First-principles data

- Zn5Ag5Ca2 (space group Pmmm, orthorhombic), neutral antisite calcium on the silver sublattice (Ca_Ag) (next to 5 Ag, 3 Ca and 4 Zn), 24-site supercell, all Δμ = 0 relative to the elemental phases: PET-OMat-S (machine-learned potential) formation energy 0.76 eV
- BiAcNa2Se4 (space group P2/m, monoclinic), neutral missing sodium atom (v_Na) (site 2 of 2), 32-site supercell, all Δμ = 0 relative to the elemental phases: GGA-PBEsol formation energy 2.82 eV
- Ga6In2N7As (space group P3m1, trigonal), neutral missing nitrogen atom (v_N) (site 4 of 7), 48-site supercell, all Δμ = 0 relative to the elemental phases: HSE06 hybrid DFT (remark: doubtful: it includes the strain energy of another functional's geometry) formation energy 3.13 eV
- Sr3CaSn4O12 (space group Pm), neutral O vacancy (site 3 of 8), 40-atom cell, from the pure elements: r²SCAN+D3(BJ) formation energy 4.81 eV
- AlBaSiF (space group P4/nmm, tetragonal), neutral missing barium atom (v_Ba), 32-site supercell, all Δμ = 0 relative to the elemental phases: WC (remark: doubtful) formation energy 5.04 eV
- AlZn2Ba (space group R-3m, rhombohedral), neutral antisite aluminum on the zinc sublattice (Al_Zn), 32-site supercell, all Δμ = 0 relative to the elemental phases: HSE06 hybrid DFT (remark: doubtful: it includes the strain energy of another functional's geometry) formation energy 0.06 eV
- AlAgZr (space group P31m, trigonal), neutral missing silver atom (v_Ag) (next to 6 Al and 3 Zr), 27-site supercell, all Δμ = 0 relative to the elemental phases: HSE06 hybrid DFT (remark: doubtful: it includes the strain energy of another functional's geometry) formation energy 0.98 eV
- Pb2MgSe3 (space group P-3m1, trigonal), neutral missing selenium atom (v_Se) (site 3 of 4), 48-site supercell, all Δμ = 0 relative to the elemental phases: HSE06 hybrid DFT (remark: doubtful: it includes the strain energy of another functional's geometry) formation energy 2.27 eV
- Pd12Mo (space group Im-3, cubic), neutral antisite molybdenum on the palladium sublattice (Mo_Pd), supercell of 26 atoms, under palladium-rich conditions: vdW-DF-C09 (remark: doubtful: it includes the strain energy of another functional's geometry) formation energy -0.52 eV
- Ga8AgMg2 (space group P4/mmm, tetragonal), neutral antisite gallium on the magnesium sublattice (Ga_Mg), 33-site supercell, all Δμ = 0 relative to the elemental phases: MS-PBEl (remark: doubtful: it includes the strain energy of another functional's geometry) formation energy 0.64 eV
- Pd4ScBa2Sb3 (space group P-4m2, tetragonal), neutral missing palladium atom (v_Pd) (site 2 of 3), 30-site supercell, all Δμ = 0 relative to the elemental phases: optB88-vdW (remark: doubtful: it includes the strain energy of another functional's geometry) formation energy 0.58 eV
- SnIn2MnO6 (space group R3, rhombohedral), neutral interstitial hydrogen atom (H_i), 40-site supercell, all Δμ = 0 relative to the elemental phases: HSE06 hybrid DFT (remark: doubtful: it includes the strain energy of another functional's geometry) formation energy 1.24 eV
- CuLaO3 (space group R-3c, rhombohedral), neutral missing copper atom (v_Cu), 40-site supercell, all Δμ = 0 relative to the elemental phases: vdW-DF formation energy 2.69 eV
- Ru2BaGe2 (space group Fddd, orthorhombic), neutral interstitial ruthenium (Ru_i), 30-site supercell, all Δμ = 0 relative to the elemental phases: HSE06 hybrid DFT (remark: doubtful: it includes the strain energy of another functional's geometry) formation energy 2.63 eV
- TiGeO4 (space group Cm, monoclinic), neutral interstitial hydrogen atom (H_i), 36-site supercell, all Δμ = 0 relative to the elemental phases: r2SCAN meta-GGA formation energy 0.26 eV
- Hf2Se3Te (space group P3m1), neutral Se vacancy (site 4 of 6), 36-atom cell, from the pure elements: rVV10 formation energy 3.68 eV
- AlTi2LaO6 (space group Pmc21, orthorhombic), neutral missing oxygen atom (v_O) (site 1 of 4), 40-site supercell, all Δμ = 0 relative to the elemental phases: GGA-PBEsol formation energy 5.42 eV
- Al5InAs6 (space group C2, monoclinic), neutral missing arsenic atom (v_As) (next to 3 Al and 1 In), 48-site supercell, all Δμ = 0 relative to the elemental phases: MACE-MPA-0+D3(BJ) (machine-learned potential) formation energy 2.73 eV
- BiCa2I (space group R-3m, rhombohedral), neutral missing bismuth atom (v_Bi), 28-site supercell, all Δμ = 0 relative to the elemental phases: HSE06 hybrid DFT (remark: doubtful: it includes the strain energy of another functional's geometry) formation energy 3.79 eV
- In2LaCsBr6 (space group R3, rhombohedral), neutral antisite lanthanum on the indium sublattice (La_In) (site 1 of 2), 40-site supercell, all Δμ = 0 relative to the elemental phases: optPBE-vdW (remark: doubtful: it includes the strain energy of another functional's geometry) formation energy -0.58 eV
- KB2TaO6 (space group Pmn21, orthorhombic), neutral missing oxygen atom (v_O) (site 3 of 4), 40-site supercell, all Δμ = 0 relative to the elemental phases: HSE06 hybrid DFT (remark: doubtful: it includes the strain energy of another functional's geometry) formation energy 5.90 eV
- AgCsCl2 (space group P4/nmm, tetragonal), neutral interstitial copper atom (Cu_i), 32-site supercell, all Δμ = 0 relative to the elemental phases: SevenNet-l3i5 (machine-learned potential) formation energy 1.04 eV
- ordered ZrPdCuGa0.5Al0.5 (space group P-4m2, tetragonal), neutral antisite palladium on the copper sublattice (Pd_Cu), 32-site supercell, all Δμ = 0 relative to the elemental phases: GGA-PBEsol formation energy -0.71 eV
- Ni4PdMn (space group F-43m, cubic), neutral interstitial nitrogen atom (N_i), 24-site supercell, all Δμ = 0 relative to the elemental phases: GGA-PBEsol formation energy 0.48 eV
- AlPd2Sc4 (space group R-3m, rhombohedral), neutral interstitial aluminum (Al_i), 28-site supercell, all Δμ = 0 relative to the elemental phases: SevenNet-l3i5 (machine-learned potential) formation energy -1.17 eV
- WNb2TiC2 (space group Pm, monoclinic), neutral interstitial titanium (Ti_i), 24-site supercell, all Δμ = 0 relative to the elemental phases: r2SCAN meta-GGA formation energy 5.12 eV
- Sn2ZrO6 (space group P-31m, trigonal), neutral missing tin atom (v_Sn), 27-site supercell, all Δμ = 0 relative to the elemental phases: MACE-MPA-0 (machine-learned potential) formation energy 9.97 eV
- HfYGe (space group P4/nmm, tetragonal), neutral missing hafnium atom (v_Hf), 24-site supercell, all Δμ = 0 relative to the elemental phases: r2SCAN meta-GGA formation energy 1.85 eV
- Ba4PBiO (space group I4mm, tetragonal), neutral antisite bismuth on the phosphorus sublattice (Bi_P), 35-site supercell, all Δμ = 0 relative to the elemental phases: GGA-PBEsol formation energy 0.02 eV
- Ti3PtC2 (space group P63/mmc), neutral Ti vacancy (6-fold site), 48-atom cell, from the pure elements: GGA-PBEsol formation energy 7.59 eV
- Y4Al2O9 (space group P21/c), neutral O vacancy (site 4 of 9), 60-atom cell, from the pure elements: GGA-PBEsol formation energy 6.09 eV
- Ga6Ge5 (space group R-3c, rhombohedral), neutral missing germanium atom (v_Ge) (6-fold site), supercell of 44 atoms, under gallium-rich conditions: SCAN (remark: doubtful: it includes the strain energy of another functional's geometry) formation energy 1.41 eV